Calculations on Fe2Pd3Ni3 (space group Pmmm, #47) with r²SCAN yield a bulk modulus K of 194 GPa.
Calculations on ZrSn2PtSe8 (space group P2/m, #10) with PET-OMat-S+D3(BJ) (machine-learned potential) yield a bulk modulus K of 37 GPa.
With PBEsol, we obtain for CsScZnF6 (space group P312, #149) a bulk modulus K of 33 GPa.
Calculations on TiTa2NbS8 (space group P2/m, #10) with r2SCAN+D3(BJ) yield a bulk modulus K of 48 GPa.
With MACE-MPA-0 (machine-learned potential), we obtain for La2Si2O7 (space group Fd-3m, #227) a bulk modulus K of 196 GPa.
With r²SCAN, we obtain for Ni4CoAl5 (space group P4/mmm, #123) a bulk modulus K of 181 GPa.
With MACE-MPA-0 (machine-learned potential), we obtain for Y4PdAu2Zn (space group R-3m) a bulk modulus K of 74 GPa.
Calculations on YRu2AsP (space group I4mm, #107) with PBEsol yield a bulk modulus K of 165 GPa.
Calculations on Ba2Ag2S2Se (space group C2/m, #12) with MACE-MPA-0+D3(BJ) (machine-learned potential) yield a bulk modulus K of 39 GPa.
With PET-OMat-S (machine-learned potential), we obtain for YbCo2O4 (space group P2/m, #10) a bulk modulus K of 137 GPa.
With SevenNet-l3i5 (machine-learned potential), we obtain for Cr2TiTa2C5 (space group R3m) a bulk modulus K of 264 GPa.
With r²SCAN, we obtain for MgNbNi2 (space group Fm-3m, #225) a bulk modulus K of 159 GPa.
Calculations on CsPbSb (space group P6_3mc, #186) with r²SCAN yield a bulk modulus K of 20 GPa.
Calculations on ordered Al2Si1.5Ge0.5O7 (space group R-3m, #166) with rigid-ion Morse (force field) yield a bulk modulus K of 244 GPa.
Calculations on Hf3Ta3In2 (space group I4mm, #107) with MACE-MPA-0 (machine-learned potential) yield a bulk modulus K of 118 GPa.
Calculations on Zr4NbN5 (space group R-3m, #166) with PET-OMat-S (machine-learned potential) yield a bulk modulus K of 248 GPa.
Calculations on Rb2CaHgF6 (space group Fm-3m, #225) with r²SCAN yield a bulk modulus K of 58 GPa.
With LDA, we obtain for FePd7 (space group Fm-3m, #225) a bulk modulus K of 224 GPa.
With PBEsol, we obtain for Sr2CoH5 (space group I4mm) (on the lattice of Sr2IrH5) a bulk modulus K of 33 GPa.
With MACE-MPA-0 (machine-learned potential), we obtain for Sr4Ru2CoNiSi4 (space group P1, #1) a bulk modulus K of 36 GPa.
Calculations on Nb2Ag (space group P4/nmm, #129) with PBEsol yield a bulk modulus K of 169 GPa.
With HSE06, we obtain for Rb2NaBi (space group P6_3/mmc, #194) (on the lattice of K2NaBi) a bulk modulus K of 18 GPa.
With PBEsol, we obtain for Ti3MoC4 (space group R-3m, #166) a bulk modulus K of 292 GPa.
Calculations on ScZrBi (space group P4/nmm, #129) with r²SCAN yield a bulk modulus K of 81 GPa.